DFT results

1. fluorinated anatase TiO$_2$(101) surface bearing 10.3 F per nm², ligand transfer F* + SiCl2(CH3)2 → Cl* + SiFCl(CH3)2, which hands Cl to a top Ti atom (originally bonded to 4 O and 2 F), 1.16 nm^2 surface supercell: r²SCAN+rVV10 length of the new Cl-Ti bond in the product 2.19 Å